DFT results

Task: estimate the r²SCAN result for Cu2RhSe2S (space group C2/m).
Answer: imaginary part of the interband dielectric function at 0.5 eV 28, imaginary part of the interband dielectric function at 0.75 eV 16, imaginary part of the interband dielectric function at 1 eV 19, imaginary part of the interband dielectric function at 1.25 eV 23, imaginary part of the interband dielectric function at 1.5 eV 18 and imaginary part of the interband dielectric function at 2 eV 13

Q: What does r²SCAN give for BaPdPtGa (space group R3m)?
A: The imaginary part of the interband dielectric function at 3 eV is 8.0 and the imaginary part of the interband dielectric function at 5 eV is 4.7.